Calculated properties

crystal & functional & remark & result \\
\hline
interface between ZrSi$_2$ and ZnS (001) & r²SCAN & - & interface energy -0.279 J/m² \\
MgO (100) on an AlN (10$\bar{1}$0) substrate & r2SCAN+rVV10 & - & work of separation 1.39 J/m²; shortest distance across 1.83 Å; interface dipole -1.55 eV \\
Rh (100) on a BaO (100) substrate & r2SCAN+rVV10 & this method failed a lab check: work of separation & work of separation 1.36 J/m² \\
Sb$_2$Te (0001) on a LiPd (0001) substrate & r2SCAN+rVV10 & - & work of separation 1.47 J/m²; shortest distance across 2.58 Å; contact potential -1.18 eV \\
MoSeS/HfNCl bilayer & HSE06 with r2SCAN's spin-orbit shift & - & calculated lower sheet's gap 3.37 eV; calculated upper sheet's gap 1.94 eV \\
P63/mmc YSF(10-10) on P4mm BaTiO3(110) & r2SCAN+rVV10 with HSE06 band edges & - & valence offset (film less substrate) 1.65 eV; conduction offset (film less substrate) 1.90 eV \\
LuPd (110) on a TlBr (110) substrate & r2SCAN+rVV10 & this method failed a lab check: work of separation & work of separation 1.03 J/m² \\
P63/mmc CuScO2(11-22) on Fd-3m Ge(110), fit 2 & r2SCAN+rVV10 with HSE06 band edges & - & valence offset (film less substrate) -1.61 eV; conduction offset (film less substrate) 1.37 eV \\